First-principles data

CaGeMn [P4/nmm, no. 129] was studied in DFT-r2SCAN, where its elastic shear modulus equals 44 GPa and its Young's modulus E equals 105 GPa.
Within r2SCAN+rVV10, Ca2Ga5Zn3 [P-4m2, no. 115] is found to have a magnetic moment of 0.00 Bohr magnetons per atom.